α-cristobalite SiO₂(101) with OSiMe3 and OH coverages of 2.4 and 2.4 nm⁻², N atom (in a molecule with no bond to the surface; bonded to 2 C and Zr; one of 3 alike) of intact adsorbed ZrCp(NMe2)3, adsorbed at an areal density of 0.61/nm²; PBEsol ΔSCF on r2SCAN+rVV10 geometries (remark: its lab check passed, but had no case like this; one of several forms of this termination); core-level N 1s binding energy (from the vacuum level of the adsorbate-free surface, calibrated to one measured line): 402.21 eV
pristine β-Si₃N₄(101̄0), surface N atom (bonded to 3 Si; 2.0 Å below the adsorbate-free surface's top heavy atom) beside reacted aniline (split into C6H6N (on Si) and H (on N)), adsorbed at an areal density of 0.76/nm²; r2SCAN ΔSCF on r2SCAN+rVV10 geometries (remark: its lab check passed, but had no case like this; other products may be lower); core-level N 1s binding energy (from the vacuum level of the adsorbate-free surface, calibrated to one measured line): 402.85 eV; core-level N 1s binding-energy shift (relative to the substrate's own line): -0.66 eV; initial-state part of the N 1s shift (relative to the substrate's own line): -0.60 eV; final-state (screening) part of the N 1s shift (relative to the substrate's own line): -0.06 eV
hydroxylated monoclinic HfO2(-111), with 2.3 terminal OH and 2.3 bridging OH per nm², N atom (in C9H16HfN2; bonded to 2 C and Hf, and to Hf of the surface; N-C 1.48 Å, N-Hf 2.23 Å, N-surface Hf 2.44 Å) of the adsorbed product of the step O-Hf(C5H5)(NMe2)2* + O → O-Hf(C5H5)(NMe2)(NMeCH2)* + OH (earlier: HfCp(NMe2)3 binds at O-H and loses NMe2 as HNMe2), coverage 0.76 per nm²; r2SCAN ΔSCF on r2SCAN+rVV10 geometries (remark: its lab check passed, but had no case like this; the product may have lower forms); core-level N 1s binding energy (from the vacuum level of the adsorbate-free surface, calibrated to one measured line): 403.12 eV